Calculated properties

| Formula | Space group | System | Theory | Remark | Mean electron mass [electron masses] |
|---|---|---|---|---|---|
| Y2ScAlN4 | R3m, No. 160 | - | GGA-PBE | doubtful: the gap is so narrow that the bands may be inverted | 0.25 |
| BiSbS3 | P21/m | - | LDA (VWN) | - | 0.19 |
| W3S5Se | Cm, No. 8 | - | r2SCAN+D3(BJ) | doubtful | 0.55 |
| LaYO2I2 | Imma, No. 74 | - | PBE+D3(BJ) | doubtful | 1.00 |
| GaAl2In2Sb5 | Cm, No. 8 | - | PBE+D4 | - | 0.03 |
| MoWO4Cl4 | Pm | - | LDA | doubtful | 0.97 |
| ordered In0.5Ga0.5Se | P-3m1, No. 164 | - | LDA | - | 0.07 |
| WMoS3Se | Pm, No. 6 | atomically thin sheet, 1 layer | GLLB-SC | - | 0.45 |
| ordered Zn0.75Cd0.25O | P-43m, No. 215 | - | r²SCAN | - | 0.13 |
| CsRbBa2I6 | Pmn21, No. 31 | - | GGA-PBEsol | - | 0.96 |
| Cd2Zn4S3TeSe2 | Cm | - | r²SCAN | - | 0.14 |
| 2H-WSSe | P63mc, No. 186 | atomically thin sheet, 2 layers | GGA-PBE | - | 0.61 |
| alpha-LiIO3 | - | - | GGA-PBE | - | 0.91 |
| Ga2Te2ClI | P2/m | sheet, 3 layers | PBE+D3(BJ) | - | 0.31 |
| NaLiTaNbO6 | C2, No. 5 | - | GGA-PBEsol | doubtful | 2.95 |
| r-BN | - | atomically thin sheet, 3 layers | vdW-DF2 | - | 0.52 |